HSE06 hybrid DFT run on Ag2CdGeSeTe3 (P1) (remark: doubtful: it includes the strain energy of another functional's geometry) finished: energy relative to the Cm order with 50% unlike pairs = -0.230 meV/atom
DFT-LDA run on La3Tl (Pm-3m) finished: energy of formation = -0.31 eV/atom
optPBE-vdW run on BaIrRhO6 (P312), at 2 GPa finished: volume = 14.9 Å³/atom
DFT-LDA run on Hf5FeZn4 (P4/mmm) (remark: without LO-TO splitting) finished: top optical phonon = 198 cm-1